- monoclinic HfO2 (P21/c), Sn on Hf's site next to Sr on Hf's site, charge -2, atom: Sn with 6 O at 1.95 to 2.15 Å, part of the defect: r²SCAN ground-state q_Bader(Sn) 2.54 e
- CH2CCH2 on the CH3-modified NiSi2(111) slab (silicon termination, initial CH3 surface density 5.2 per nm²), 1.15 nm² cell: rev-vdW-DF2 adsorbate net charge from Bader charge analysis -1.73 e, work function shift upon adsorption -0.34 eV, upper end of the adsorbate's harmonic vibrational spectrum 3037 cm⁻¹
- baddeleyite (ZrO2), C-Ti pair (C_O–Ti_Zr), charge +1, spin 1/2, on the O site with 3 Zr at a mean 2.09 Å, about C1 symmetry, nucleus: C with 1 O at 1.37 Å, 1 Ti at 1.97 Å and 2 Zr at 2.39 to 2.69 Å, part of the defect and with the most spin: DD-PBE0 on HSE06 geometries (remark: this charge is never the stable one) ¹³C isotropic hyperfine parameter a_iso 55.3 MHz, anisotropic ¹³C HFC A_aniso (A∥ = A_iso + 2A_aniso) 52.0 MHz, spin density integrated over the atom's Voronoi cell 0.588 electrons
- the reaction Ru(dmbd)(CO)3* + O* → Ru(CH3C(CH)C(CH2)CH3)(CO)3* + OH* on Ru(10-15) precovered with 5.9 O per nm², 1.69 nm² cell, dmbd: 2,3-dimethylbutadiene: r2SCAN+rVV10//rev-vdW-DF2 (remark: the same calculation in rev-vdW-DF2 missed its lab check on clean surfaces' barriers; the layer rearranges into a higher form than its reference, and a lower one may exist; the search may have missed a lower arrangement of the layer; the clean surface was searched harder than the layer; only an estimate, as no saddle converged; it binds differently on the clean surface; the clean surface's cell may differ in width) change in apparent activation energy relative to the clean surface, both measured from the gas phase 2.68 eV
- isolated Ag adatom on strained Au(111) (in-plane εxx = εyy = −1.5%): GGA-PBEsol (remark: not checked against measurements) lowest hopping diffusion barrier 0.085 eV
- Ge(100)-(2×1), with one OH and one H on each dimer, and every OH on the same side of the row, after replacing 2.3 OH per nm² by F, reaction OH(surface) + HF(g) → F(surface) + H2O(g), 1.28 nm² cell: rev-vdW-DF2//r2SCAN+rVV10 (remark: r2SCAN+rVV10 missed its lab check on metals) average ΔE of reaction over the coverage range from zero to the present coverage -0.26 eV, ΔEr averaged over the coverage interval starting at 1.6 nm⁻² and ending at this coverage -0.24 eV
- amorphous In-Ga-Zn oxide (In:Ga:Zn = 2:3:1), In atom (bonded to 4 O; 3.52 Å from the defect) at interstitial H (charge +1; as a hydroxyl; nearest metals Ga at 2.4 Å, Ga at 2.7 Å, Ga at 2.7 Å, Ga at 3.4 Å and In at 3.5 Å): r²SCAN (remark: not checked against measurements; a learned potential made the glass; without the cell's charged background, about 0.2 eV higher per unit of positive charge; with the core hole its sign may differ) initial-state contribution to the In 1s binding energy shift from the average over In atoms in the defect-free film 0.27 eV, initial-state ΔBE(In 1s) vs. the same atom without the defect 0.09 eV
- metathesis reaction ReCl5 + BH3 → ReHCl4 + BH2Cl in the gas phase: PW6B95-D3(BJ)//ωB97X-D3(BJ) (remark: not checked against measurements; strong spin-orbit coupling is left out) ΔrH(298 K) -36.6 kJ mol⁻¹
- amorphous In-Ga-Zn oxide (In:Ga:Zn = 1:1:4), O atom (bonded to 4 Zn; 2.71 Å from the defect) at an O vacancy holding one H (charge -1; as H on metal; the missing O was bonded to 2 Ga and 2 Zn; nearest metals Zn at 1.3 Å, Ga at 1.9 Å, Ga at 2.4 Å, Zn at 2.5 Å and Zn at 2.9 Å): LAK on r2SCAN geometries (remark: such values missed their lab check; a learned potential made the glass; metals trap two of the electrons, and in HSE06 such forms are almost never as stable as charge +1) ¹⁷O quadrupole coupling C_Q (eQV_zz/h) 2.26 MHz
- CH2CH2I* on CO-precovered Ir(111), 7.8 CO nm⁻², 1.03 nm² cell: RPBE//rev-vdW-DF2 (remark: the same calculation in rev-vdW-DF2 missed its lab check on clean surfaces; the layer rearranges into a higher form than its reference, and a lower one may exist) formation energy relative to CH4(g), HI(g) and H2(g) 3.66 eV, adsorption energy penalty vs. the clean surface (positive = weaker binding) 1.87 eV
- dissociation of adsorbed CH3NCH into adsorbed CH3N and CH on the Al-terminated (110) surface of D0₂₃ ZrAl3: harmonic transition-state theory on r2SCAN+rVV10//rev-vdW-DF2 (remark: the same calculation in rev-vdW-DF2 missed its lab check on barriers) log10 of the forward rate constant in s⁻¹ at 200 °C 3.6, log10 of the forward rate constant in s⁻¹ at 300 °C 5.2, log10 of the forward rate constant in s⁻¹ at 400 °C 6.3, log10 kb (s⁻¹ per site, unit coverages) at 300 °C -2.8
- amorphous In-Zn oxide (In:Zn = 1:5), Zn atom (bonded to 4 O; 3.98 Å from the defect) at interstitial H (charge +1; as a hydroxyl; nearest metals Zn at 2.4 Å, Zn at 2.4 Å, Zn at 2.6 Å, Zn at 2.6 Å and In at 2.7 Å): r²SCAN (remark: such values missed their lab check; a learned potential made the glass) nuclear quadrupole coupling constant C_Q of ⁶⁷Zn 13.3 MHz, quadrupole asymmetry parameter η 0.51
- clean Y2O3(111) surface of the bixbyite phase, ligand transfer O* + SiF4 → O-SiF3* + F*, which hands F to a top Y atom (originally bonded to 5 O), 1.94 nm² cell: RPBE//r2SCAN+rVV10 (remark: not checked against measurements) binding energy of the reactant on the surface before reaction (negative if bound) -1.36 eV
- HfZrO4 (Pc), Cr on the Hf site (Cr_Hf), polar orthorhombic phase, Hf and Zr in alternate (001) planes, charge -1, spin 3/2, about C1 symmetry, nucleus: Zr with 7 O at 2.04 to 2.27 Å, 3.36 Å from the atom with the most spin: PBEsol on HSE06 geometries (remark: hardly checked against measurements for such a metal; the isotropic part lacks core polarization) ⁹¹Zr anisotropic hyperfine coupling constant b (A∥ = a + 2b) -0.31 MHz
- inward diffusion of C at the Ni-terminated δ-Ni2Si(100) surface, axes b < a < c, 1.9 C atoms/nm², from its most stable site up to 2.15 Å deep to that 2.15 to 4.3 Å deep: RPBE + harmonic transition-state theory on rescaled rev-vdW-DF2 geometries and vibrations (remark: not checked against measurements; the saddle leads to a state with a displaced host atom) rate constant at 200 °C expressed as log₁₀(k/s⁻¹) -1.3, rate constant at 300 °C expressed as log₁₀(k/s⁻¹) 1.2, rate constant at 400 °C expressed as log₁₀(k/s⁻¹) 2.9
- Al-site Si near the a-Al2O3/a-InGa3Zn2O8 interface, 0.3 Å into the amorphous InGa3Zn2O8 from interface 1, at a site bonded to 5 O: TASK (remark: one site in one model; shallow levels aren't counted) stable defect charge from VBM to CBM of amorphous InGa3Zn2O8 1 e